DFT results

With HSE, we obtain for FrBaNbS4 (space group P21/m) a calculated least direct gap of 3.29 eV, a calculated band gap with spin-orbit coupling of 3.18 eV and a calculated least direct gap with spin-orbit coupling of 3.28 eV.